Simulation summary

ThTc2Si2 in I4/mmm, (001) biaxial strain, ε = -0.8%
functional: WC+SOC
theoretical band gap: 0.00 eV

Cu15Al4 in P4/mmm, -3% biaxial strain parallel to (001), zero out-of-plane strain
functional: PBE
theoretical band gap: 0.00 eV

PbCaZrNbO6 in F-43m
functional: r2SCAN
theoretical band gap: 0.00 eV

PtSn2 in Fm-3m, on the lattice of PtGa2
functional: PBEsol
theoretical band gap: 0.00 eV